Mg2SeI2 (space group P-3m1) by r2SCAN meta-GGA => direction-averaged hole mass mh (harmonic mean) 0.553 m_0
BaBi2O6 (space group P-31m) by r2SCAN meta-GGA (remark: doubtful) => direction-averaged hole mass mh (harmonic mean) 2.357 m_0
Cs5HBr4 (space group I4/mmm) by mBEEF => direction-averaged hole mass mh (harmonic mean) 2.385 m_0
MnGe4Se5 (space group I4) by r2SCAN meta-GGA => direction-averaged hole mass mh (harmonic mean) 0.114 m_0, largest local spin magnetic moment μ_spin 4.365 μB